We ran r2SCAN meta-GGA on N on O's site with added H near the interface of amorphous SiO2 on β-Ga2O3(-201) (3.1 Å into the β-Ga2O3 from interface 1) (remark: one site in one model; not checked against measurements) and found that its binding energy (positive if bound) relative to interstitial H 5.2 Å into the β-Ga2O3 (Fermi level at mid-gap of β-Ga2O3) is 0.69 eV and its binding energy (positive if bound) relative to interstitial H 5.2 Å into the β-Ga2O3 (Fermi level at the CBM of β-Ga2O3) is 0.69 eV. When a free-standing 1.23 nm thick (001) film of PdSi [Pnma] (16 atomic layers, both faces Si-terminated and cut 0.73 Å above the next Pd layer, 300 K, current along [100]) is calculated with PBEsol on rescaled r²SCAN geometries (remark: not checked against measurements), the width-normalised ballistic conductance for a chemical potential shift of -0.2 eV is 5.11 G₀/nm, the width-normalised ballistic conductance for a chemical potential shift of -0.1 eV is 5.15 G₀/nm, the width-normalised ballistic conductance for a chemical potential shift of +0.1 eV is 8.59 G₀/nm and the width-normalised ballistic conductance for a chemical potential shift of +0.2 eV is 8.54 G₀/nm. We ran r²SCAN on HSE06 geometries on the Zn–Co complex (Zn_Si–Co_i) in diamond cubic Si (charge 0, spin 1/2, about Cs symmetry, nucleus: Si with 4 Si at 2.33 to 2.39 Å and 1 Co at 2.46 Å, 2.46 Å from the atom with the most spin) (remark: the ground state is unsure; may be spin-contaminated) and found that its atomic spin population (Voronoi partitioning) is 0.008 electrons. When Co on Ga's site in ZnInGaO4 [R3m] (ordered model, neutral, 2 unpaired electrons, 1e20 defects/cm³) is calculated with PBEsol (partly with r²SCAN force constants) + T-matrix and Boltzmann transport (remark: the same calculation in r2SCAN missed its lab check; leaves out scattering by the defect's spin or reorientation; the real, disordered material conducts heat much less well), the average phonon-defect scattering rate at 1 THz is 0.033 ns⁻¹ and the average phonon-defect scattering rate at 1.5 THz is 0.17 ns⁻¹.